Ga₂BaSiS₆ (P1, #1) was studied in DFT-r2SCAN, where its volume equals 23 Å³/atom.
Within r2SCAN+rVV10, HgAg₂GeTe₂Se₂ (C2, #5) is found to have an energy above hull of 32 meV/atom, a cohesive energy of 2.85 eV/atom, a density of 6.61 g/cm³ and a formation energy with spin-orbit coupling of -0.151 eV/atom.